We ran RPBE on gallium impurity at the CSL Σ5 (310)[001] symmetric tilt boundary in fcc silver (Γ = 1/1.07 atoms/nm²) (remark: only its sign in r2SCAN was checked against measurements) and found that its Rice-Wang embrittlement energy per solute atom, signed negative for embrittlers and positive for cohesion enhancers, solute at its lowest-energy site on either fracture surface is 0.10 eV.
We ran ωB97X-D3(BJ) on the transition state of the gas-phase protolysis Pt(CH3)3Cp + HCl → Pt(CH3)2CpCl + CH4 (step 2 of 2 on the singlet surface) and found that its H-C internuclear distance for the bond formed in going from reactants to products is 1.16 Å and its Mayer bond order of the new H–C bond made by the reaction is 0.71.
We ran HSE06 on r²SCAN geometries on a Zn atom (bonded to 4 O; 3.19 Å from the defect) at interstitial H (charge -1; as H on metal; nearest metals Zn at 1.7 Å, Zn at 1.7 Å, Zn at 2.6 Å, In at 3.0 Å and Zn at 3.1 Å) in amorphous In-Zn oxide (In:Zn = 1:3) (remark: such values missed their lab check; a learned potential made the glass; usually not the lowest form at this charge; includes a lasting rearrangement of the glass) and found that its ⁶⁷Zn NQCC (C_Q) is -15.8 MHz.
We ran r²SCAN+rVV10 on the restructured bare (010) surface of β-Ga₂O₃ following adsorption of 2.9 molecules of HBr per square nanometer (A = 1.37 nm² per surface cell) and found that its total number of ruptured back bonds in the cell is 0.0.
We ran r²SCAN ΔSCF on r²SCAN+rVV10 geometries on a C atom (in C4H11OSi; bonded to 3 H and Si; one of 2 alike) of the adsorbed product of the step O-H* + SiMe3(OEt) → O-SiMe2(OEt)* + CH4 on am-SiO₂ with a surface OH concentration of 4.1 per nm² (adsorbate coverage of 0.69 per nm²) (remark: its lab check passed, but had no case like this; one small patch, and a learned potential made the glass; the surface is metastable, as it has a lower form; the product may have lower forms) and found that its C 1s binding energy (referenced to the vacuum level of the adsorbate-free surface, calibrated to one measured line) is 289.84 eV.
When the vacancy–Al complex (Va_Zn–Al_Ga) in monoclinic ZnGaInO₄ (space group #10) (Ga and Zn ordered in rows, charge -1, spin 1/2, about C1 symmetry, nucleus: In with 6 O at 2.10 to 2.26 Å, 4.64 Å from the atom with the most spin) is calculated with DD-PBE0 on HSE06 geometries (remark: this charge is never the stable one; the isotropic part lacks core polarization), the isotropic hyperfine coupling constant a_iso for ¹¹⁵In is -15.5 MHz and the anisotropic ¹¹⁵In hyperfine interaction constant b (A∥ = a + 2b) is 0.50 MHz.
We ran LDA on r²SCAN+rVV10 geometries on the Pt(111)/wz-Al₀.₆₇Sc₀.₃₃N(0001)/Pt(111) heterostructure under short-circuit conditions (thickness 10 cation planes, cation-ordered alloy (zigzag chains of the less abundant cation), fcc-Pt strained in plane to the ferroelectric, atomically sharp interfaces, monodomain) (remark: the same calculation in HSE06 missed its lab check) and found that its electron Schottky barrier height with polarization pointing away from the interface is 1.53 eV, its n-type Schottky barrier with polarisation pointing towards the interface is 1.81 eV, its hole barrier height for polarization directed away from the interface is 1.27 eV and its hole SBH at the interface on the head side of the polarization vector is 0.98 eV.
When the reaction Hf(NMe2)4 → HfC8H24N4(H)* (in which the surface's O-H bond parts, with what it took from the surface in brackets; Hf(NMe2)4 = tetrakis(dimethylamido)hafnium) at a full inhibitor layer of chlorotrimethylsilane (bound by SiMe3Cl + H* → SiC3H9* + HCl; 2.5 per nm²) on amorphous HfO₂ film surface with an areal OH density of 6.7/nm² (cell footprint 1.19 nm², gas pressure set to 10 Pa) is calculated with transition-state theory on HSE06-D3(BJ)//r²SCAN+rVV10 (remark: not checked against measurements; one patch of a glass that a learned potential made; with estimated vibrations), the Arrhenius activation energy of the reaction from the adsorbed state at 250 °C is 0.47 eV, the lg(k/s⁻¹) for the reaction starting from the adsorbed state, 250 °C is 6.4 and the log10 of the forward rate per site in s⁻¹ at 250 °C, ignoring the reverse reaction is -2.2.
We ran ωB97M-V without VV10//ωB97X-D3(BJ) on gaseous Mo(dmae) (name: (2-dimethylaminoethoxo)molybdenum) and found that its dipole moment is 4.97 D.
When Mo at the [11̄00](112̄2) STGB in hcp Ru (tilt axis [11̄00], boundary plane (112̄2)) (Γ = 1/0.95 atoms/nm²) is calculated with r2SCAN (remark: not checked against measurements; the host has moments that may be an artifact), the free surface segregation energy E_seg (bulk Ru substitutional reference, most stable site on either fracture surface, exothermic negative) is -0.28 eV.
When substitutional Pd on the W site at the 1/2⟨111⟩ screw dislocation in cubic W (space group #229) (Burgers vector b = 1/2⟨111⟩, ξ = ⟨111⟩, linear defect density of 1 per 8.2 Å) is calculated with PBEsol, the nearest-neighbor distance of Pd at the dislocation core is 2.67 Å, the Löwdin Q(Pd), core site is 0.32 e, the distance r from the core center, most stable site is 1.6 Å and the percentage excess in Voronoi volume at its preferred site in the pristine core is 3.4 %.
When an In atom (bonded to 5 O; 3.87 Å from the defect) at an O vacancy holding one H (charge -1; as H on metal; the missing O was bonded to 3 In and 1 Ga; nearest metals Ga at 1.4 Å, In at 2.0 Å, In at 2.5 Å, In at 3.6 Å and Ga at 3.9 Å) in amorphous multicomponent oxide with In, Ga and Zn cations in a mole ratio of 3:1:1 is calculated with HSE06 on r²SCAN geometries (remark: such values missed their lab check, which had only other elements; a learned potential made the glass; metals trap two of the electrons, and in HSE06 such forms are almost never as stable as charge +1), the ¹¹⁵In quadrupolar coupling constant C_Q is 346 MHz.
When an Al atom (bonded to 5 O at 1.75 to 1.94 Å; 1.6 Å into the amorphous Al2O3 from the interface at the C face (000-1) of 4H-SiC) in a stack of 4H-SiC(0001) with an overlayer of Al₂O₃ is calculated with r²SCAN ΔSCF on HSE06 geometries (remark: atoms' shifts narrowly missed their lab check; one small model of the interface; the frozen core made Al's shifts 12% off in test molecules), the Al 2p binding energy shift relative to the average inside the amorphous Al₂O₃ is -0.37 eV.
We ran RPBE//rev-vdW-DF2 on Ni(tmeda)Cl adsorbed on Ni/Si-terminated NiSi(111) (tmeda: tetramethylethylenediamine) (remark: the same calculation in rev-vdW-DF2 missed its lab check) and found that its formation energy referenced to solid Ni and gas-phase CH₄, NH₃, HCl and H₂ is 5.78 eV.
When one Li atom on free-standing monolayer h-BN with a single B vacancy whose 3 rim atoms are replaced by O is calculated with r²SCAN+rVV10 (remark: not checked against measurements), the energy barrier for passing through the monolayer from the landing site is 0.94 eV.
We ran r²SCAN-D4//ωB97X-D3(BJ) on the gas-phase dissociative electron attachment e⁻ + SiMe2(SiH3) → SiMe2 + SiH3⁻ (remark: not checked against measurements) and found that its thermodynamic energy threshold E_thr at 0 K is 1.19 eV.
We ran r²SCAN on HSE06 geometries on the Co–Ge complex (Coᵢ–Ge_Si) in diamond cubic Si (space group #227) (charge +1, spin 1, about C2v symmetry, nucleus: Si with 4 Si at 2.35 to 2.39 Å and 1 Co at 2.42 Å, 2.42 Å from the atom with the most spin, mean of 2 alike) (remark: the isotropic part lacks core polarization) and found that its isotropic part of the ²⁹Si hyperfine tensor is -11.3 MHz and its axial component b of the ²⁹Si hyperfine tensor (A∥ = a + 2b) is 1.78 MHz.
We ran optB88-vdW//r²SCAN+rVV10 on an inhibitor layer of benzotriazole (bound by benzotriazole + OH* → C6H4N3* + H2O) on amorphous Al₂O₃ film surface with an areal OH density of 7.2/nm² (slab cell with a surface area of 1.11 nm²) (remark: r2SCAN+rVV10 missed its lab check on layers' densities and losses; one patch of a glass that a learned potential made; the slab has a lower form) and found that its stepwise reaction energy per added molecule for a coverage increase from 0 to 0.9 molecules/nm² is -0.71 eV, its stepwise reaction energy per added molecule for a coverage increase from 0.9 to 1.8 molecules/nm² is -0.54 eV, its stepwise reaction energy per added molecule for a coverage increase from 1.8 to 2.7 molecules/nm² is -0.77 eV, its stepwise reaction energy per added molecule for a coverage increase from 2.7 to 3.6 molecules/nm² is -0.38 eV and its stepwise reaction energy per added molecule for a coverage increase from 3.6 to 4.5 molecules/nm² is 0.65 eV.
When the N_O defect in a-In-Ga-O (In/Ga = 1/5) (on a threefold O site with Ga neighbors at 1.84, 1.84 and 1.92 Å in the pristine host, Fermi energy at the conduction band edge, with respect to ½N₂ and ½O₂) is calculated with DD-PBE0 (remark: a learned potential made the glass; not checked against measurements, and a related check on crystals missed; a single hole may be bound too weakly; one site in one model), the energy of formation for charge state 0 is 4.31 eV.
When the gas-phase reaction Fe(CO)4(PEt3) → Fe(CO)4 + PEt3 is calculated with PBE0-D3(BJ) (remark: this method missed its lab check; a ground state's spin is unsure), the reaction enthalpy for bond cleavage at 298 K is 213.8 kJ mol⁻¹ and the ΔrS(298 K, 1 bar) is 226 J/(mol K).
When V_Ge near the interface of a pseudomorphic Si₀.₇₅Ge₀.₂₅ epilayer on Si(001) (at a depth of 4.9 Å in the Si₀.₇₅Ge₀.₂₅ from interface 1, with 1 Ge + 3 Si as nearest neighbors) is calculated with HSE06 (remark: one site in one model), the total spin magnetisation in charge state -1 is 1 μ_B, the shortest Si–Si internuclear distance across the vacancy with defect charge q = -1 is 2.81 Å and the largest atomic Hirshfeld spin population, on Si, charge state -1 is 0.28 μ_B.
We ran ωB97X-D3(BJ) on gaseous Ir(thd)⁻ (doublet, anion of: (2,2,6,6-tetramethyl-3,5-heptanedionato)iridium) (remark: a ground state's spin is unsure) and found that its minimum center–ligand bond length r(Ir–O) is 1.977 Å, its center-to-ligand d_max(Ir–O) is 2.182 Å and its θ_O-Ir-O is 96 deg.
We ran PBEsol on HSE06 geometries on an O vacancy with added H (charge +2; spin moment 1 μB; 1.4 Å into the amorphous InGaZnO4 from the interface; nearest its centre are H at 0.0 Å, O at 1.0 Å and O at 2.5 Å) in a stack of amorphous InGaZnO₄ capped with amorphous SiO₂ (remark: atoms' shifts narrowly missed their lab check; one small model of the interface; includes a wider rearrangement of the stack; atoms move off their sites; the passivant doesn't stay bonded at the defect) and found that its initial-state O 1s BE shift due to the defect for the atom with the higher of 2 distinct values 3.3 Å from its center is 0.48 eV, its defect-induced initial-state O 1s core-level shift for one atom 3.4 Å from the defect center is -0.39 eV, its defect-induced initial-state O 1s core-level shift for one atom 3.5 Å from the defect center is 0.23 eV and its defect-induced initial-state Si 2p core-level shift for one atom 3.6 Å from the defect center is 0.77 eV.
When N on O's site in amorphous In-Zn oxide (In:Zn = 1:2) (charge 0, with N bonded to Zn at 1.93 Å, In at 2.08 Å, In at 2.10 Å) is calculated with r2SCAN (remark: a learned potential made the glass), the net Bader charge of that nitrogen atom is -1.13 e.
We ran ωB97M-V//PBE0-D3(BJ) on the gas-phase reaction GaEt3 + HF → GaEt2F + C2H6 and found that its ΔH_rxn at 298 K is -128.1 kJ mol⁻¹, its reaction free energy at 298 K and 1 bar is -134 kJ mol⁻¹, its reaction free energy at 500 K and 1 bar is -138 kJ mol⁻¹ and its reaction free energy at 700 K and 1 bar is -142 kJ mol⁻¹.
When an O atom (bonded to 1 Ga at 1.85 Å, 1 Zn at 1.85 Å and 1 In at 2.08 Å; 6.3 Å into the amorphous InGa3Zn2O8 from the interface) in a stack of amorphous InGa₃Zn₂O₈ capped with amorphous HfO₂ is calculated with HSE06 ΔSCF (remark: atoms' shifts narrowly missed their lab check; one small model of the interface), the O 1s binding energy shift relative to the average inside the amorphous InGa₃Zn₂O₈ is 0.06 eV.
When H at an interstitial site in amorphous Ga-Zn oxide (Ga:Zn = 5:1 at. ratio) (174-atom model no. 8) is calculated with HISS (remark: a learned potential made the glass; the activation energy is too high, to judge by measurements), the activation energy for long-range migration out of the deepest trap site, charge +1 is 1.51 eV.
When gaseous Rh(SiH3)⁺ (doublet, rearranged, cation of: (silyl)rhodium) is calculated with ωB97X-D3(BJ), the distance between the rhodium and silicon atoms is 2.161 Å.
When Heusler Ga₂IrLi (crystal structure from r2SCAN) is calculated with r²SCAN + Boltzmann transport with a constant mean free path (remark: this method missed its lab check), the apparent carrier conc. n_Hall at 295 K (from magnitude of avg. RH) is 15.6 ×10²² cm⁻³ and the 295 K Hall mobility per nm of MFP is 0.483 cm²/(V s).
When the aqueous cleavage of the Si-C bond of Si(OH)F2-CH3 (a cluster model of a low-k organosilicate) by HF2⁻ (3 further explicit waters, etchant at 1 mol/L, associative path) is calculated with DLPNO-CCSD(T)/CBS//B3LYP-D4 plus ωB97M-V/SMD solvation (remark: this method missed its lab check), the ΔG(INT3, adduct) vs. separated reactants at 25 °C is 18.7 kJ mol⁻¹, the Gibbs energy of the fourth transition state relative to the separated reactants (Si-C breaks and H transfer, 25 °C) is 128.6 kJ/mol and the ΔG of the product complex vs. separated reactants (25 °C) is -110.3 kJ mol⁻¹.
We ran PBE0-D3(BJ)//ωB97X-D3(BJ) on the gas-phase dissociation Rh(EtCp)(C2H4) → Rh(EtCp) + C2H4 (remark: not checked against measurements) and found that its BDE at 0 K is 1.95 eV.
When CHCC on Si-terminated TaSi₂(101̄2) is calculated with rev-vdW-DF2 (remark: the surface itself rearranges), the net atoms-in-molecules (AIM) charge of the adsorbate is -2.29 e, the ΔΦ upon adsorption (1 adsorbate per 1.53 nm²) is -0.19 eV and the highest-frequency harmonic mode of the adsorbate is 3015 cm⁻¹.